DFT results

Within optB88-vdW//rev-vdW-DF2, the reaction 3 MoO2F2(g) + 4 CH3CH2OH(g) → Mo(s) + 2 MoOF3(g) + 8 CO(g) + 12 H2(g) (remark: this method missed its lab check, putting depositions too far uphill) is found to have a ZPE-uncorrected reaction energy (electronic energies only) of 16.20 eV, a free energy change of the reaction at 200 °C, 1 bar of each gas of 3.70 eV, a free energy change of the reaction at 300 °C, 1 bar of each gas of 1.68 eV and a free energy change of the reaction at 400 °C, 1 bar of each gas of -0.37 eV.

the reaction Ru(C6H6)(chd)(g) + 12 NH3(g) → Ru(s) + 12 HCN(g) + 19 H2(g) (chd: 1,3-cyclohexadiene) was studied in rev-vdW-DF2 (remark: this method missed its lab check, putting depositions too far uphill), where its ZPE-uncorrected reaction energy (electronic energies only) equals 24.77 eV, its free energy change of the reaction at 200 °C, 1 bar of each gas equals 8.67 eV, its free energy change of the reaction at 300 °C, 1 bar of each gas equals 6.23 eV and its free energy change of the reaction at 400 °C, 1 bar of each gas equals 3.75 eV.